Computed values

- NiZr4S8 in C2/m: r²SCAN ΔH_f -1.6 eV atom⁻¹
- double perovskite ReBa2NaO6: r²SCAN ΔH_f -2.5 eV atom⁻¹
- CrMn2Se3 in P63/mcm: r²SCAN ΔH_f -0.8 eV atom⁻¹
- germanium arsenide in P63mc: r²SCAN+D4 ΔH_f 0.0 eV atom⁻¹
- CdHgCs2F6 in Fm-3m: r²SCAN+rVV10 ΔH_f -2.5 eV atom⁻¹
- Be2Os3Hf3Si in P-62m: r²SCAN ΔH_f -0.7 eV atom⁻¹
- Rh4Co2Mn3Ge3 in P-3m1: r²SCAN ΔH_f -0.5 eV atom⁻¹
- SnHgNb4Ti2 in Pmmm: r²SCAN ΔH_f -0.1 eV atom⁻¹